When Ra2CuScO4 [P4/mmm] is calculated with HSE06, on the structure from r2SCAN, of the electrons alone, at long wavelengths, the birefringence in HSE06 is 0.003 and the refractive index in HSE06 is 2.043.
When Bi1 Sc1 Se3 [No. 11] is calculated with HSE06, on the structure from r2SCAN+rVV10, of the electrons alone, at long wavelengths, the birefringence in HSE06 is 0.507 and the refractive index in HSE06 is 3.100.
When Ag3AsS4 [Pmn21] is calculated with HSE06, on the structure from r2SCAN, of the electrons alone, at long wavelengths, the birefringence in HSE06 is 0.057 and the refractive index in HSE06 is 2.524.
When PbO [Cmcm] is calculated with HSE06, on the structure from r2SCAN+rVV10, of the electrons alone, at long wavelengths, the birefringence in HSE06 is 0.261 and the refractive index in HSE06 is 2.513. When PbO (litharge, P4/nmm) is measured, the refractive index is 2.65. When PbO (phase not stated) is measured, the size of the birefringence is 0.13.
We ran HSE06, on the structure from r2SCAN+D4, of the electrons alone, at long wavelengths on Hg3 P8 [No. 164] and found that its birefringence in HSE06 is 0.531 and its refractive index in HSE06 is 2.878.
We ran HSE06, on the structure from r2SCAN+rVV10, of the electrons alone, at long wavelengths on S1 Sn2 Te1 [No. 11] and found that its birefringence in HSE06 is 0.349 and its refractive index in HSE06 is 4.031.
When rosiaite-type calcium metaantimonate is calculated with HSE06, on the structure from r2SCAN, of the electrons alone, at long wavelengths, the birefringence in HSE06 is 0.178 and the refractive index in HSE06 is 1.804.
When Sc1 Se3 Y1 [No. 63] is calculated with HSE06, on the structure from r2SCAN+rVV10, of the electrons alone, at long wavelengths, the birefringence in HSE06 is 0.062 and the refractive index in HSE06 is 2.870.
We ran HSE06, on the structure from r2SCAN, of the electrons alone, at long wavelengths on B20 RuGe and found that its birefringence in HSE06 is 0.000 and its refractive index in HSE06 is 4.787.
When Ag1 Al1 S1 Te1 [No. 9] is calculated with HSE06, on the structure from r2SCAN+rVV10, of the electrons alone, at long wavelengths, the birefringence in HSE06 is 0.088 and the refractive index in HSE06 is 2.495.
We ran HSE06, on the structure from r2SCAN+rVV10, of the electrons alone, at long wavelengths on Cd1 O5 Ti2 [No. 63] and found that its birefringence in HSE06 is 0.068 and its refractive index in HSE06 is 2.154.
When Ba2 Ca1 O3 [No. 164] is calculated with HSE06, on the structure from r2SCAN, of the electrons alone, at long wavelengths, the birefringence in HSE06 is 0.003 and the refractive index in HSE06 is 1.910.
We ran HSE06, on the structure from r2SCAN+rVV10, of the electrons alone, at long wavelengths on Pd2 S3 [No. 59] and found that its birefringence in HSE06 is 0.982 and its refractive index in HSE06 is 2.865.
When YScO3 [P63cm] is calculated with HSE06, on the structure from r2SCAN, of the electrons alone, at long wavelengths, the birefringence in HSE06 is 0.046 and the refractive index in HSE06 is 1.930.
We ran HSE06, on the structure from r2SCAN+rVV10, of the electrons alone, at long wavelengths on CuSbP2Se6 [R-3] and found that its birefringence in HSE06 is 0.772 and its refractive index in HSE06 is 3.014.